DFT results

compound & space group & system & experimental value & theory & remark & γ_surf [J m⁻²] \\
\hline
Fe2Ni & P-3m1 & (10-10) surface, 3.5 Å film & - & DFT-PBE & - & 2.22 \\
ordered Mo0.5W0.5Si2 & Cmmm & (010) face, film thickness 11.7 Å & - & DFT (LDA) & doubtful: it includes the strain energy of another functional's geometry & 2.86 \\
trigonal Te & P3121 & (0001) surface, 4.0 Å film & - & PET-OMat-S (machine-learned potential) & - & 0.31 \\
GeSi2N4 & P21/m & (010) face, film thickness 4.4 Å & - & DFT (LDA) & doubtful: it includes the strain energy of another functional's geometry & 3.01 \\
BaBiO2Br & I4mm & (100) surface, 6.1 Å film & - & MACE-MPA-0+D3(BJ) (machine-learned potential) & - & 0.90 \\
Pd2Au3 & C2/m & (100) face, film thickness 12.1 Å & - & LDA (VWN) & doubtful: it includes the strain energy of another functional's geometry & 1.78 \\
calcium molybdate (CaMoO4) & I41/a & (001) face, film thickness 11.1 Å & - & DFT-PBE & doubtful: it includes the strain energy of another functional's geometry & 0.32 \\
HfTiN & Cmmm & (100) face, film thickness 10.4 Å & - & revPBE & doubtful: it includes the strain energy of another functional's geometry & 2.10 \\
GaVC2 & P63mc & (11-20) surface, 8.2 Å film & - & DFT-PBEsol & - & 1.90 \\
CoNiSi4 & I41/amd & (110) surface, 7.6 Å film & - & MACE-MPA-0 (machine-learned potential) & - & 1.40 \\
ordered Sn0.5Ge0.5O2 & P2/c & (001) face, film thickness 10.1 Å & - & MACE-MPA-0 (machine-learned potential) & - & 1.34 \\
Na2BiSbO4 & C2 & (100) face, film thickness 11.8 Å & - & MACE-MPA-0 (machine-learned potential) & - & 0.44 \\
Be2BiI & P3m1 & (11-20) surface, 10.3 Å film & - & DFT-PBE & doubtful: it includes the strain energy of another functional's geometry & -0.06 \\
MoSi2-type Au2Al & I4/mmm & (110) surface, 4.7 Å film & - & DFT-PBE & doubtful: it includes the strain energy of another functional's geometry & 0.75 \\
bcc iron & - & (111) face, film thickness 8.9 Å & Fe (bcc, Im-3m): mean surface energy = 2.1 J/m² & DFT-PBEsol & - & 3.23 \\
Al3PAs2 & Imm2 & (010) face, film thickness 6.0 Å & - & DFT-PBE & - & 0.78 \\
MgAgAs-type YAuPb & - & (110) face, film thickness 11.9 Å & - & DFT-PBEsol & - & 1.20 \\
In2GaAs3 & I-4m2 & (100) face, film thickness 4.2 Å & - & optB88-vdW & doubtful: it includes the strain energy of another functional's geometry & 0.53 \\
scandium(III) sulfide (Sc2S3) & C2/m & (010) face, film thickness 5.5 Å & - & DFT-PBEsol & - & 0.66 \\
manganese aluminum boride MAB phase & - & (100) face, film thickness 7.2 Å & - & DFT-PBEsol & - & 3.54 \\
TiMoC2 & R-3m & (11-20) surface, 9.1 Å film & - & SevenNet-0 (machine-learned potential) & - & 2.58 \\
In2GaPAs2 & P3m1 & (11-20) surface, 8.4 Å film & - & DFT-PBE & - & 0.41 \\
hcp scandium & - & (0001) face, film thickness 10.2 Å & - & DFT (LDA) & - & 1.45 \\
YSc2N3 & I4/mmm & (110) face, film thickness 4.6 Å & - & AM05 & - & 1.12 \\